First-principles data

CaZrGeO₅ (space group P1̄), V_Zr⁰, site 1b at 0 0 0.5, Zr-rich by r²SCAN => defect formation energy 16.21 eV